First-principles data

## AlCpCl adsorbed on Al-terminated NiAl(100)
r2SCAN+rVV10//rev-vdW-DF2 results
remark: the same calculation in rev-vdW-DF2 missed its lab check; an adsorbate's ring lies on the surface, and has nearly left its metal
E_f (vs. Al(s), CH4(g), HCl(g), H2(g)): 2.89 eV